First-principles data

According to BEEF-vdW, the (101̄0) surface of WNi₂ (No. 191) (3.5 Å thin film) has a surface energy of 2.7 J/m².
According to TM, the (110) surface of FrCuAs (No. 12) (11.9 Å thin film) (remark: doubtful: it includes the strain energy of another functional's geometry) has a surface energy of 0.7 J/m².
According to HSEsol, the (110) surface of Sn₅Te₆ (No. 12) (18.6 Å thin film) (remark: doubtful: it includes the strain energy of another functional's geometry) has a surface energy of 0.2 J/m².
At the DFT (PBEsol) level, the (010) surface of Ca₂Cu₂Ga (No. 15) (11.1 Å thin film) shows a surface energy of 0.9 J/m².